With r2SCAN, we obtain for BaAlCuTe<sub>2</sub>Se [Cmc2<sub>1</sub>] a cell volume per atom of 27.9 Å³ per atom.